Computed values

| crystal | system | method | remark | transition level above valence band of amorphous In2O3 (+6/+5) [eV] | transition level above valence band of amorphous In2O3 (+5/+3) [eV] |
|---|---|---|---|---|---|
| an O vacancy with added SH near the interface of amorphous HfO2 on amorphous In2O3 | 0.6 Å into the amorphous In2O3 from interface 1 | HSE06 hybrid DFT | one site in one model; the glass itself may hold the carrier; the passivant doesn't stay bonded at the defect; includes a wider rearrangement of the stack; its depth differs with its charge; this method missed its lab check | 1.27 | 1.41 |